1. θ-aluminum(III) oxide (#12), substitutional Hf on the Al site paired with substitutional Hf on the Al site (Hf_Al–Hf_Al), charge +1, spin 1/2, on the Al site with 6 O at a mean 1.93 Å and the Al site with 6 O at a mean 1.93 Å, about Cs symmetry, nucleus: O with 1 Al at 1.74 Å and 2 Hf at 2.07 Å, 2.07 Å from the atom with the most spin: PBEsol on HSE06 geometries isotropic hyperfine parameter a for ¹⁷O 3.92 MHz, electron–nuclear dipolar coupling constant T for ¹⁷O (A∥ = A_iso + 2T) -7.71 MHz, ¹⁷O quadrupole coupling constant -1.43 MHz, integrated spin magnetization in the atom's Voronoi volume 0.087 electrons
2. monoclinic hafnium(IV) oxide, substitutional Sn on the Hf site paired with substitutional Si on the Hf site (Sn_Hf–Si_Hf), charge +1, spin 1/2, about C1 symmetry, nucleus: O with 4 Hf at 2.14 to 2.31 Å, 2.48 Å from the atom with the most spin: HSE isotropic hyperfine parameter a for ¹⁷O -15.4 MHz, electron–nuclear dipolar coupling constant T for ¹⁷O (A∥ = A_iso + 2T) -7.76 MHz, ¹⁷O quadrupole coupling constant -0.81 MHz, quadrupolar asymmetry parameter ηQ 0.41, integrated spin magnetization in the atom's Voronoi volume 0.043 electrons, Ns↑ − Ns↓ in the atom's PAW sphere 0.002 electrons